[r2SCAN meta-GGA] interstitial molecular O2 in amorphous gallium zinc oxide (Ga:Zn = 1:2), charge -1, as a superoxide ion, with O bonded to Zn at 2.12 Å, Zn at 2.14 Å, and O bonded to Ga at 2.14 Å (remark: a learned potential made the glass): d_O–O = 1.333 angstrom, highest harmonic frequency from a partial Hessian of the defect atoms only = 1148 cm^-1, mean Bader charge on those oxygen atoms = -0.40 e
[HSE06 hybrid DFT] a Si dangling bond (backed by three Si) with added NH2 near the interface of nitrided SiO2 on Si(001), 1.4 Å into the Si from interface 1 (remark: one site in one model; its depth differs with its charge): total spin magnetization in charge state 0 = 0.00 μ_B
[DD-RSH-CAM] sapphire (Al2O3), tantalum interstitial (Ta_i) (remark: a lower state may be missing; the guest may have taken a host atom's site; an unsure finite-size correction; this method missed its lab check on levels): 0–0 transition energy for electron capture starting from charge state +5 = 5.74 eV, Franck–Condon shift for electron capture at charge +5 = 1.41 eV, mean phonon energy of the q → q − 1 electron-capture transition with q = +5 = 99 meV, lower bound on the Huang–Rhys factor S for electron capture in charge state +5 = 14.3, classical barrier for nonradiative electron capture in the +5 charge state = 3.33 eV, luminescence peak if a centre of charge +5 captures an electron radiatively = 4.33 eV
[r2SCAN+rVV10] a single Ge adatom on Ge(100)-(2×1), with one H on each dimer atom (remark: this method missed its lab check on barriers; the program warned about an electronic state): activation energy for adatom hopping in the second easiest direction = 1.394 eV
[r2SCAN on HSE06 geometries] wurtzite AlN in P6_3mc, No. 186, complex formed by substitutional magnesium on the aluminum site and substitutional magnesium on the aluminum site (Mg_Al–Mg_Al), charge 0, spin 1, about Cs symmetry, nucleus: N with 2 Al at 1.87 Å and 2 Mg at 2.02 to 2.19 Å, with the most spin: ¹⁴N quadrupole coupling constant e²qQ/h = 5.39 MHz, local spin population from Voronoi analysis = 0.651 electrons
[HSE06 hybrid DFT] polar orthorhombic (Pca21) Hf0.5Zr0.5O2 with Mg on 3.12% of the cation sites, compensating vacancies on 1.56% of the O sites and uncompensated vacancies on 1.56% of the O sites, stress-free, one quasi-random Zr16Hf15MgO62 cell (remark: not checked against measurements): B_VRH = 194 GPa, shear modulus G (VRH) = 101 GPa
[r2SCAN meta-GGA] ZnTe in F-43m, (100) surface, 18.3 Å slab, relaxed in the 1×1 cell, cut between atomic planes 1.53 Å apart, with Zn outermost on one side and Te on the other, on the side cut with Zn outermost, for the Zn atom 1.76 Å below the outermost atom (remark: the clean faces are a reconstruction, which may need heat to form; may depend on the slab's thickness): outward displacement from the ideal bulk position = 0.09 angstrom, displacement parallel to the surface from the ideal bulk site = 0.05 angstrom, partial charge from Bader analysis = 0.53 e, d_min(Zn-Te) = 2.674 angstrom
[RPBE ΔSCF on r2SCAN+rVV10 geometries] bare TiN(100), surface Ti atom (bonded to 5 N, and to N of the adsorbate; level with the adsorbate-free surface's top heavy atom; one of 3 alike) beside the adsorbed product of the step ZrCp(NMe2)3 → Zr(C5H5)(NMe2)2* + NMe2*, coverage 0.86 per nm² (remark: its lab check passed, but had no case like this; the program warned about the relaxation's electronic state; the product may have lower forms): XPS chemical shift of Ti 2p3/2 from the substrate component = 0.07 eV
[ωB97M-V/SMD//B3LYP-D4] the first intermediate in the aqueous cleavage of the Si-Si bond of Si(SiH3)F2-SiH3 (a cluster model of silicon) by OH⁻, 6 further explicit waters, etchant at 1 mol/L, associative path; at this point: adduct: Si-Si Wiberg bond order (bond to the leaving group) = 0.91, IAO charge on the central Si atom = 1.17 e, IAO partial charge of the leaving silicon atom = 0.31 e, Si–O Wiberg index for the newly created bond = 0.70
[a collision-limit estimate on ωB97M(2)//PBE0-D3(BJ) with Lindemann falloff] gas-phase reaction cyclo[C(CHCHO)CHCHCHCH] → cyclo[C(CHCO)CHCHCHCH] + H (remark: not checked against measurements): log k upper limit (base 10, k in s⁻¹) at 300 °C and 100 Pa N2 = -11.4
[transition-state theory on RPBE//r2SCAN+rVV10] β-Si3N4(0001) substrate with reactive-site densities of 6.0 NH2/nm² and 6.0 NH/nm², reaction Ni(CO)4 → Ni(CO)3* + CO (neutral ligand's displacement), 1.50 nm² simulation cell (remark: not checked against measurements): log10 of the rate in s⁻¹ per unoccupied site for gas-phase reactant at 1 Torr crossing the barrier at 100 °C = -16.1, log10 of the rate in s⁻¹ per unoccupied site for gas-phase reactant at 1 Torr crossing the barrier at 200 °C = -12.0, log10 of the rate in s⁻¹ per unoccupied site for gas-phase reactant at 1 Torr crossing the barrier at 300 °C = -9.4, log10 of the rate in s⁻¹ per unoccupied site for gas-phase reactant at 1 Torr crossing the barrier at 400 °C = -7.5
[one-shot HSE06 on r2SCAN+rVV10 orbitals and geometries] a free-standing (001) film of 10 cation layers cut from rutile (P42/mnm) TiO2, 2×2 cell, with 2 × (3 O replaced by 2 N) on each face per 84 Å² cell (remark: not checked against measurements; these methods wrongly put other TiO2 phases below rutile): energy with respect to rutile-structured (P42/mnm) bulk and isolated gas-phase NH3 and H2O at 0 K = 787.8 meV per cation